First-principles data

* trigonal ZrHfO(11$\bar{2}$0) surface [P3m1, trigonal], 6.5 Å thick layer: DFT-PBEsol specific surface energy 2.11 J/m2
* orthorhombic Ir$_{2}$Ta(010) surface [Cmmm, orthorhombic], 6.0 Å thick layer: DFT-PBEsol specific surface energy 3.42 J/m2
* orthorhombic AuPd$_{2}$Zr$_{2}$(001) surface [Cmcm, orthorhombic], 4.9 Å thick layer: DFT-PBEsol specific surface energy 1.57 J/m2
* rhombohedral Pd$_{6}$La$_{2}$B(0001) surface [R$\bar{3}$m, rhombohedral], 20.5 Å thick layer: DFT-r2SCAN specific surface energy 0.94 J/m2
* cubic ordered Mg$_{2}$Si$_{0.25}$Sn$_{0.75}$(111) surface [Pm$\bar{3}$m, cubic], 3.8 Å thick layer: PET-OMat-S (machine-learned potential) specific surface energy 0.50 J/m2
* tetragonal FeMoBaP$_{2}$(100) surface [I$\bar{4}$m2, tetragonal], 5.8 Å thick layer: SevenNet-l3i5 (machine-learned potential) specific surface energy 1.01 J/m2
* hexagonal Ru$_{2}$Cr(10$\bar{1}$0) surface [P6$_{3}$/mmc, hexagonal], 7.1 Å thick layer: DFT-PBEsol specific surface energy 3.14 J/m2
* GeSiO4 [P-421m], (001) surface, 11.2 Å film: revTPSS (remark: doubtful: it includes the strain energy of another functional's geometry) specific surface energy 2.57 J/m2
* TlIO4 [I41/a], (100) surface, 8.8 Å film: DFT-HSE06 specific surface energy 0.17 J/m2
* tetragonal WTa$_{2}$B$_{2}$(100) surface [P4/mbm, tetragonal], 15.2 Å thick layer: DFT-PBEsol specific surface energy 4.06 J/m2
* Ti4GaC2As [P-6m2], (11-20) surface, 6.2 Å film: DFT-r2SCAN specific surface energy 2.19 J/m2
* tetragonal Sn$_{2}$Pb$_{3}$SSe$_{4}$(100) surface [I4/mmm, tetragonal], 6.4 Å thick layer: r2SCAN+rVV10 specific surface energy 0.65 J/m2